Computed values

1. Rh2Co2NiPtAl6 (space group Imm2): DFT-LDA (remark: doubtful: it includes the strain energy of another functional's geometry) formation energy referenced to the Immm phases of RhCoNiAl$_3$ and RhCoPtAl$_3$ 9.841 meV atom⁻¹